PBEsol predicts that SnSe2O6 (P2_1/c, #14) (-2.4% biaxial strain in the (100) plane) (remark: without LO-TO splitting) has a top zone-centre optical mode of 854 1/cm. PBEsol predicts that Mg3VO4 (P2/c, #13) (-1.2% biaxial strain in the (100) plane) (remark: without LO-TO splitting) has a top zone-centre optical mode of 590 1/cm.